{"compound": "C₆H₆N₂O₂", "space_group": "P2₁/c, No. 14", "method": "r2SCAN+rVV10", "∂Eg/∂p [meV/GPa]": -41.5, "calculated volume deformation potential of the band gap aV [eV]": 0.91, "calculated slope of the minimum direct gap vs. ln(V/V0) [eV]": 0.93, "bulk modulus B [GPa]": 22.0}
{"compound": "YPtAsO", "space_group": "P4/nmm", "method": "DFT (r2SCAN)", "Y 4d electron count per atom (filled states)": 1.3, "Y 4d-band center vs. EF (occupied states) [eV]": -4.78, "Pt 5d electron count per atom (filled states)": 8.8, "Pt 5d-band center vs. EF (occupied states) [eV]": -4.22, "As 4s electron count per atom (filled states)": 1.7, "As 4s-band center vs. EF (occupied states) [eV]": -12.17}
{"compound": "Mg₃Pd₄Ag", "space_group": "R-3m, No. 166", "method": "DFT (r2SCAN)", "Drude plasma frequency [eV]": 6.00, "rms Fermi velocity ⟨v_F²⟩^(1/2) [×10⁵ m/s]": 7.42, "electrical resistivity times electron MFP [×10⁻¹⁶ Ω m²]": 11.3, "minimum plasma frequency [eV]": 5.99, "largest intraband plasma frequency [eV]": 6.02, "resistivity × MFP along the best axis [×10⁻¹⁶ Ω m²]": 11.3}
{"compound": "CaCN₂", "space_group": "Pnma, No. 62", "method": "r2SCAN + spin-orbit coupling", "valence-band spin splitting Δv [meV]": 0.00, "α (VB spin splitting) [eV Å]": 0.00, "spin-splitting energy ΔE (CB) [meV]": 0.00, "CB spin-splitting coefficient α [eV Å]": 0.00}
{"compound": "Ba₂AgIn₃Sn₄", "space_group": "P-4m2, No. 115", "method": "DFT (r2SCAN)", "resistivity–mean free path product along the worst axis [×10⁻¹⁶ Ω m²]": 144}
{"compound": "Ni₈RhSe₈", "space_group": "Fm-3m, No. 225", "method": "DFT (r2SCAN)", "bulk modulus K [GPa]": 106}
{"compound": "Y₄BiAs₂Te", "space_group": "P2/m, No. 10", "method": "r2SCAN+rVV10", "5p-projected local density of states at the Fermi level per eV per tellurium atom": 0.065}
{"compound": "Tl₃TaSe₂S₂", "space_group": "Fmm2, No. 42", "method": "r2SCAN shifted to the HSE06 gap + spin-orbit coupling", "static refractive index n(0)": 2.75, "electronic contribution to the dielectric constant": 7.54, "optical constant n at 589 nm": 3.09, "long-wavelength birefringence": 0.017, "Δn(589 nm)": 0.037, "direct absorption onset at α = 1 μm⁻¹ [eV]": 2.49}
{"compound": "Mg₃Ti₄(PO₄)₆", "space_group": "P-1, No. 2", "method": "r2SCAN+U shifted to the HSE06 gap", "direct absorption onset at α = 1 μm⁻¹ [eV]": 2.84, "calculated energy difference ΔE (absorption onset minus band gap) [eV]": 0.01, "direct absorption onset at α = 10 μm⁻¹ [eV]": 5.84, "optical absorption coefficient for vertical transitions at a wavelength of 589 nm [per μm]": 0.00, "maximum theoretical PV efficiency for a 0.5-micrometer-thick absorber (direct absorption only) [%]": 5.0}
{"compound": "KLiWO₄", "space_group": "Cc, No. 9", "method": "r2SCAN + spin-orbit coupling", "valence-band spin splitting Δv [meV]": 0.00, "spin-splitting energy ΔE (CB) [meV]": 0.00}
{"compound": "NaGdPd₂F₈", "space_group": "I422, No. 97", "method": "hybrid DFT (HSE06)", "calculated smallest direct band-gap energy Eg,dir [eV]": 3.36}
{"compound": "GdSb₂O₄I", "space_group": "P4/mmm, No. 123", "method": "DFT (r2SCAN)", "average Bader volume of Gd [Å³]": 13.8, "average Bader volume of Sb [Å³]": 18.5, "average Bader volume of O [Å³]": 13.2, "average Bader volume of I [Å³]": 37.6}
{"compound": "Sc₂Ru₅GaB₂", "space_group": "P4/mbm, No. 127", "system": "ruthenium-99 Mössbauer spectra", "method": "DFT (r2SCAN)", "mean IS (vs. metallic Ru) [mm/s]": -0.25}
{"compound": "Fr₂AgScBr₆", "space_group": "Fm-3m, No. 225", "method": "r2SCAN+rVV10", "principal EFG component Vzz at the Fr site [×10²¹ V/m²]": 0.00, "principal EFG component Vzz at the Ag site [×10²¹ V/m²]": 0.00, "principal EFG component Vzz at the Sc site [×10²¹ V/m²]": 0.00, "principal EFG component Vzz at the Br site [×10²¹ V/m²]": 18.3, "EFG asymmetry (Br)": 0.00, "absolute value of eQV_zz/h at the bromine nucleus [MHz]": 136}
{"compound": "Ca₂GaN", "space_group": "P2₁/m, No. 11", "method": "DFT (r2SCAN)", "calculated VBM–CBM gap [eV]": 0.00}
{"compound": "La₆BiSb₃As₂", "space_group": "C2/m, No. 12", "method": "r2SCAN+rVV10", "absolute value of eQV_zz/h at the arsenic nucleus [MHz]": 4.24, "highest zero-field quadrupole resonance frequency of the As nuclei [MHz]": 2.40}
{"compound": "InTaS2", "space_group": "P63/mmc", "method": "r2SCAN+rVV10", "imaginary part of the interband dielectric function at 0.5 eV": 30, "imaginary part of the interband dielectric function at 0.75 eV": 22, "imaginary part of the interband dielectric function at 1 eV": 19, "imaginary part of the interband dielectric function at 1.25 eV": 16, "imaginary part of the interband dielectric function at 1.5 eV": 11, "imaginary part of the interband dielectric function at 2 eV": 7.2}
{"compound": "LiLa2Al3", "space_group": "R-3m", "method": "DFT (r2SCAN)", "atomic volume [Å3/atom]": 22.7}
{"compound": "KSr₂ScCl₈", "space_group": "P2/m, No. 10", "method": "r2SCAN+rVV10", "ΔE_hull [meV atom⁻¹]": 73, "E_coh per atom [eV atom⁻¹]": 4.25, "D_calc [g/cm³]": 2.51}
{"compound": "BaAg2SiTe2Se2", "space_group": "C2", "method": "r2SCAN+rVV10", "ΔE_hull [meV atom⁻¹]": 39, "E_coh per atom [eV atom⁻¹]": 3.73, "D_calc [g/cm³]": 5.80, "formation energy with SOC [eV atom⁻¹]": -0.755}
{"compound": "Sr₃Ni₄Ge₄", "space_group": "I-43m, No. 217", "method": "DFT (r2SCAN)", "volume-normalised absorption cross-section of a small spherical particle in water over 400–700 nm [μm²/μm³]": 21, "volume-normalised absorption cross-section of a small spherical particle in water over 700–1350 nm [μm²/μm³]": 5.3}
{"compound": "La3Ag", "space_group": "P4/mmm", "method": "DFT (r2SCAN)", "ε1 at 633 nm": -13, "absorptive part ε2 of the complex permittivity for 633 nm light": 19}
{"compound": "C₃₈H₃₀S₂", "space_group": "P-1, No. 2", "method": "hybrid DFT (HSE06)", "calculated VBM–CBM gap [eV]": 1.55}
{"compound": "Sc₂Pt₂Al₃Si", "space_group": "Cm, No. 8", "method": "DFT (r2SCAN)", "Pt–Si nearest-neighbor distance [angstrom]": 2.48, "Pt–Al nearest-neighbor distance [angstrom]": 2.52, "Sc–Pt nearest-neighbor distance [angstrom]": 2.74}